Simulation summary

When Cu3AsS4 (P-43m) (+1% biaxial strain in the (111) plane) is calculated with HSE, the total energy per atom referenced to zero strain is 1.705 meV/atom and the mean in-plane normal stress in the tension-positive convention is 1.414 GPa.

We ran r²SCAN on Ba3SrNb2O9 (P-3m1) (-3% biaxial strain in the (10-10) plane) and found that its total energy per atom referenced to zero strain is 16.03 meV/atom and its mean in-plane normal stress in the tension-positive convention is -5.570 GPa.

We ran r²SCAN on B₇P₂As₃Sb₂ (R3m, No. 160) (ε_biax = +3.6% in the (11-20) plane, all other strains zero) (remark: doubtful: two programs disagree under PBEsol) and found that its total energy per atom referenced to zero strain is 38.17 meV/atom.

When chalcopyrite zinc germanium phosphide (I-42d, No. 122) (ε_biax = +3.6% in the (001) plane, all other strains zero) is calculated with GGA-PBEsol, the total energy per atom referenced to zero strain is 25.92 meV/atom and the mean in-plane normal stress in the tension-positive convention is 5.794 GPa.